DFT results

compound & case & theory & remark & result \\
\hline
nitrogen incorporated in place of oxygen in an amorphous oxide of In, Ga and Zn in the atomic ratio 2:1:2 & O site with d(O–Ga) = 1.80 Å, d(O–Zn) = 1.96 Å, d(O–In) = 2.10 Å in the defect-free cell & HISS & a learned potential made the glass; not checked against measurements, and a related check on crystals missed; one site in one model & (+1/-1) CTL below the CBM 1.23 eV; (+1/-1) CTL above the VBM 1.94 eV \\
polar orthorhombic (Pca21) Hf0.5Zr0.5O2 with Zn on 3.12% of the cation sites and compensating vacancies on 1.56% of the O sites & (111) film, equibiaxial strain -2%, one SQS realization, cell contents Zr16Hf15ZnO63 & r2SCAN+rVV10 & - & effective coordination number (ECN) of O 3.4; average length of bonds to O 2.121 Å \\
c-boron monoarsenide & arsenic-on-boron antisite defect (AsB), charge 0, atom: B with 4 As at 2.05 to 2.07 Å, 3.5 Å from the defect & HSE06 ΔSCF on r2SCAN geometries & such values missed their lab check, which had only other elements & B 1s core-level shift relative to the perfect crystal 0.17 eV \\
clean (110) surface of GaAs & reaction N (adatom) + As (top layer) → N (top layer) + As (adatom) (an adatom's exchange into the top layer), 1.35 nm² simulation cell & r2SCAN+rVV10 & not checked against measurements & ΔrE -0.70 eV \\
non-crystalline InGaZnO4 & O atom (bonded to 3 In; 3.41 Å from the defect) at interstitial H (charge -1; as H on metal; nearest metals In at 1.8 Å, In at 1.9 Å, Ga at 3.1 Å, Ga at 3.2 Å and Zn at 3.4 Å) & r2SCAN & not checked against measurements; a learned potential made the glass; usually not the lowest form at this charge; includes a lasting rearrangement of the glass; without the cell's charged background, about 0.2 eV higher per unit of positive charge; with the core hole its sign may differ & ΔEB(O 1s, initial state) with respect to the pristine-film O average -0.17 eV; initial-state O 1s core-level shift (CLS) from the same atom's binding energy in the pristine structure 0.23 eV \\
In dangling-bond defect (two In–P back bonds, one In–O) in the interfacial region of HfO2 on In-terminated InP(001) & 0.9 Å into the InP from interface 2, the lower cation-terminated (001) face of InP against HfO2, total charge +1, reaction: In-H + H in a bond of the channel → bare In + H2 & HISS & one path at one site in one model; the bonds that change differ from those named; the reactants have a lower arrangement; not checked against measurements & Ea (forward) 0.56 eV \\
O segregants at the asymmetric 52.2° Σ75 (3 -4 0)/(2 -11 10) grain boundary in fcc Cu & minimum-energy arrangement found, solute density 8.34 atoms nm⁻² & PBEsol + Landauer transport & the same calculation in r2SCAN missed its lab check on pure metals' clean boundaries; a lower structure may exist & segregation-induced change in GB specific resistance 1.442 fΩ m²; specific resistance 1.64 fΩ m²; average probability of electron reflection 65.7 %; Landauer G/A 0.4013 ×10¹⁵ S/m² \\
gas-phase protolysis Si(CH3)3(N(CH3)2) + HCOOH → Si(CH3)2(N(CH3)2)(OCHO) + CH4 & - & PBE0-D3(BJ)//ωB97X-D3(BJ) & the same calculation in ωB97M-V missed its lab check on activation energies & ΔH‡ (298 K, singlet path, vs. separated reactants) 142.4 kJ/mol \\